| Compound | Symmetry | System | Theory | Remark | Result |
|---|---|---|---|---|---|
| diamond (C) | - | substitutional Li (Li_C), in its lowest form at each charge | hybrid DFT (HSE06) | - | relaxation volume in charge state -1 with the Fermi level at the valence band maximum 5.5 Å^3; relaxation volume in charge state -1 with the Fermi level at the conduction band minimum 4.6 Å^3; lowest (most negative or least positive) strain derivative of the formation energy among defect orientations, (001) biaxial tension, charge state -1, Fermi level at the valence band maximum -323 meV/%; (dE_f/dε_∥)_max over orientations, (001) biaxial strain, tension positive, q = -1, EF = E_VBM -262 meV/%; dE_f/dε for uniaxial stress ∥ [110] (ε > 0 in tension, q = -1, EF = E_VBM, min. over orientations) -227 meV/%; formation energy change per unit tensile strain under [110] uniaxial stress, highest value over orientations, q = -1, EF at the valence band maximum -93 meV/% |
| β-Si3N4 | - | antisite N on the Si sublattice (N_Si), in its lowest form at each charge | DD-r2SCAN | not checked against measurements | relaxation volume in charge state +1 with the Fermi level at the valence band maximum -11.1 Å^3; relaxation volume in charge state +1 with the Fermi level at the conduction band minimum -8.8 Å^3; rate of change of the formation energy with equibiaxial tensile strain in (001), charge +1, Fermi level at the top of the valence band 281 meV/%; dE_f/dε for uniaxial stress ∥ [100] (ε > 0 in tension, q = +1, EF = E_VBM, min. over orientations) 59 meV/%; formation energy change per unit tensile strain under [100] uniaxial stress, highest value over orientations, q = +1, EF at the valence band maximum 99 meV/% |
| InGaZnO4 | P2/m | Hf on In's site next to interstitial F, with its cations ordered, in its lowest form at each charge | DD-r2SCAN | not checked against measurements | Ω_rel at q = 0 2.7 Å^3; biaxial strain coefficient of the formation energy, (001) plane, tensile strain positive, charge state q = 0 -114 meV/%; ∂E_form/∂ε for [100] uniaxial loading with free lateral relaxation, tensile strain positive, charge 0 -41 meV/% |
| NiSi2 | Fm-3m | Rh dopant on a Ni site (Rh_Ni) | DFT-PBEsol | not checked against measurements | trace of the relaxation volume tensor 4.7 Å^3; slope of the defect formation energy versus biaxial strain in the (001) plane (tensile positive) -27 meV/%; ∂E_form/∂ε for [100] uniaxial loading with free lateral relaxation, tensile strain positive -8 meV/% |
| Si | - | Cr interstitial (Cr_i), in its lowest form at each charge | DFT (r2SCAN) | - | relaxation volume in charge state +1 with the Fermi level at the valence band maximum 7.7 Å^3; relaxation volume in charge state +1 with the Fermi level at the conduction band minimum 4.8 Å^3; rate of change of the formation energy with equibiaxial tensile strain in (001), charge +1, Fermi level at the top of the valence band -59 meV/%; strain derivative of the defect formation energy under uniaxial tension along [110], charge state +1, Fermi level at the VBM -28 meV/% |
| L12 Al3Sc | Pm-3m | Cr on Sc's site | DFT-PBEsol | not checked against measurements | trace of the relaxation volume tensor -8.5 Å^3; local magnetic moment on the solute atom 2.4 μB; change in total magnetic moment due to the defect 2.5 μB; slope of the defect formation energy versus biaxial strain in the (001) plane (tensile positive) 77 meV/%; ∂E_form/∂ε for [100] uniaxial loading with free lateral relaxation, tensile strain positive 31 meV/% |
| TiAl | P4/mmm | one B atom captured by the Ti monovacancy, B next to 4 Ti and 8 Al | DFT (r2SCAN) | run without spin, though r2SCAN would give the crystal moments; rough, from a coarse k-mesh | trace of the relaxation volume tensor -9.8 Å^3 |
| hexagonal La2O3 | P-3m1 | vanadium (V, which isn't a vacancy) on La's site, in its lowest form at each charge | DD-r2SCAN | not checked against measurements | Ω_rel at q = 0 -4.2 Å^3 |
| bixbyite In2O3 | - | Cd dopant on an In site (Cd_In), in its lowest form at each charge | DD-r2SCAN | not checked against measurements | relaxation volume in charge state -1 with the Fermi level at the valence band maximum 4.1 Å^3; relaxation volume in charge state -1 with the Fermi level at the conduction band minimum -1.6 Å^3; lowest (most negative or least positive) strain derivative of the formation energy among defect orientations, (001) biaxial tension, charge state -1, Fermi level at the valence band maximum -51 meV/%; (dE_f/dε_∥)_max over orientations, (001) biaxial strain, tension positive, q = -1, EF = E_VBM -39 meV/%; dE_f/dε for uniaxial stress ∥ [110] (ε > 0 in tension, q = -1, EF = E_VBM, min. over orientations) -22 meV/%; formation energy change per unit tensile strain under [110] uniaxial stress, highest value over orientations, q = -1, EF at the valence band maximum -5 meV/% |
| Ge | - | complex of a lattice vacancy and the O interstitial (V_Ge–O_i), in its lowest form at each charge | DFT (r2SCAN) | - | Ω_rel at q = 0 -12.6 Å^3; minimum dE_f/dε over defect orientations for biaxial tensile strain in the (001) plane, charge state 0 -7 meV/%; max. slope of formation energy vs. (001) biaxial tensile strain across orientational variants of the defect, charge 0 235 meV/%; rate of change of the formation energy with uniaxial-stress tensile strain along [110], q = 0, lowest value over orientations -3 meV/%; strain sensitivity of the defect formation energy under [110] uniaxial tensile stress, signed maximum over orientations (q = 0) 116 meV/% |
| GaN | - | W interstitial (W_i), in the lowest form on its migration path | DFT-PBEsol | not checked against measurements | relaxation volume in charge state +3 with the Fermi level at the valence band maximum 21.9 Å^3; relaxation volume in charge state +3 with the Fermi level at the conduction band minimum 38.7 Å^3 |
| zinc-blende AlAs | F-43m | O on As's site, in its lowest form at each charge | hybrid DFT (HSE06) | not checked against measurements | relaxation volume in charge state -1 with the Fermi level at the valence band maximum -25.5 Å^3; relaxation volume in charge state -1 with the Fermi level at the conduction band minimum -22.2 Å^3; lowest (most negative or least positive) strain derivative of the formation energy among defect orientations, (001) biaxial tension, charge state -1, Fermi level at the valence band maximum 71 meV/%; (dE_f/dε_∥)_max over orientations, (001) biaxial strain, tension positive, q = -1, EF = E_VBM 237 meV/%; dE_f/dε for uniaxial stress ∥ [110] (ε > 0 in tension, q = -1, EF = E_VBM, min. over orientations) -15 meV/%; formation energy change per unit tensile strain under [110] uniaxial stress, highest value over orientations, q = -1, EF at the valence band maximum 121 meV/% |
| rocksalt TaC | Fm-3m | In dopant on a Ta site (In_Ta) | DFT-PBEsol | not checked against measurements | trace of the relaxation volume tensor 4.1 Å^3; slope of the defect formation energy versus biaxial strain in the (001) plane (tensile positive) -146 meV/%; ∂E_form/∂ε for [100] uniaxial loading with free lateral relaxation, tensile strain positive -63 meV/% |
| MgO | - | Ag interstitial (Ag_i), in the lowest form on its migration path | DFT-PBEsol | a rival form or path lies close; not checked against measurements | relaxation volume in charge state +1 with the Fermi level at the valence band maximum 32.2 Å^3; relaxation volume in charge state +1 with the Fermi level at the conduction band minimum 42.0 Å^3 |
| alpha-quartz SiO2 | - | native Si interstitial (Si_i), in its lowest form at each charge | DFT (r2SCAN) | not checked against measurements | relaxation volume in charge state +2 with the Fermi level at the valence band maximum 22.3 Å^3; relaxation volume in charge state +2 with the Fermi level at the conduction band minimum 52.1 Å^3; rate of change of the formation energy with equibiaxial tensile strain in (001), charge +2, Fermi level at the top of the valence band -102 meV/%; dE_f/dε for uniaxial stress ∥ [100] (ε > 0 in tension, q = +2, EF = E_VBM, min. over orientations) -97 meV/%; formation energy change per unit tensile strain under [100] uniaxial stress, highest value over orientations, q = +2, EF at the valence band maximum 8 meV/% |
| wurtzite AlN | P63mc | vacancy of N, in its lowest form at each charge | hybrid DFT (HSE06) | not checked against measurements | relaxation volume in charge state +1 with the Fermi level at the valence band maximum -0.4 Å^3; relaxation volume in charge state +1 with the Fermi level at the conduction band minimum 6.6 Å^3; rate of change of the formation energy with equibiaxial tensile strain in (001), charge +1, Fermi level at the top of the valence band 103 meV/%; strain derivative of the defect formation energy under uniaxial tension along [100], charge state +1, Fermi level at the VBM 36 meV/% |